Simulation summary

zinc-blende CdO by PBEsol => polycrystalline longitudinal elastic wave velocity v<sub>l</sub> 4.380 km/s, polycrystalline transverse sound velocity 1.525 km/s, Debye temperature derived from elastic moduli 203.5 K [expt.: CdO (Fm-3m): Debye temperature 450 K]
MoSSe (space group Cm, no. 8), freestanding sheet, 2-layer stack by HSE06@PBE => calculated direct band gap 1.972 eV
behierite (BTaO<sub>4</sub>), (110) surface, 13.2 Å thick layer by r2SCAN => specific surface energy 1.80 J/m^2
CrB-type YGe by PBEsol (remark: doubtful: it includes the strain energy of another functional's geometry) => formation energy from the elements -0.96 eV per atom
zincospiroffite (Zn<sub>2</sub>Te<sub>3</sub>O<sub>8</sub>), (001) surface, 17.3 Å thick layer by PBEsol => conduction band minimum below the vacuum level 2.59 eV
WSeTe (space group P63mc), sheet, 2 layers by rev-vdW-DF2 => mean nearest-neighbor separation 2.615 Å, out-of-plane distance between the outermost atoms 10.32 Å, mean interlayer spacing ⟨d⟩ 6.804 Å
MoW<sub>3</sub>S<sub>8</sub> (space group Pmm2, no. 25), neutral molybdenum-on-tungsten antisite (MoW) (site 1 of 3), simulation box of 24 atoms by PBE+D3(BJ) => mean radial displacement of the defect's first coordination shell (positive outward) -0.002 Å, largest displacement of a host atom 0.005 Å
MgGeO3 (space group C2/m), (001) surface, 17.8 Å film by HSE06@PBE => ionization potential 8.38 eV